r²SCAN predicts that GdMgRuB$_{6}$ (P2/m) (remark: the magnetic order is undecided) has a largest site-resolved magnetic moment of 6.94 μ_B, a magnetisation μ$_{0M}$ of 0.88 T, a magnitude of the spin polarization at the Fermi level of 17 % and an energy gain of the FM state over the most stable alternative spin configuration of 0.0 meV per magnetic atom.